First-principles data

With r2SCAN, we obtain for an O atom (bonded to 1 In and 3 Zn; 3.49 Å from the defect) at interstitial H (charge -1; as a hydroxyl; nearest metals Zn at 2.4 Å, Zn at 2.4 Å, Zn at 2.5 Å, In at 2.7 Å and Ga at 2.8 Å) in amorphous InGaZnO4 (remark: such values missed their lab check; a learned potential made the glass; metals trap two of the electrons, and in HSE06 such forms are almost never as stable as charge +1; includes a lasting rearrangement of the glass) an oxygen-17 quadrupolar coupling C_Q of 2.10 MHz and an EFG asymmetry parameter η of 0.56.